r2SCAN meta-GGA predicts that C1 Eu1 Nb2 Si2 in P4/mmm, No. 123 has a largest atomic moment of 6.63 μB, a magnetisation of 0.74 T, a size of the spin polarisation at Fermi level of 43 % and a lead of parallel spins over the best other order of 8 meV per magnetic atom.
PBE0 gives double perovskite Cs2AgInF6 in Fm-3m a computed band gap of 5.05 eV.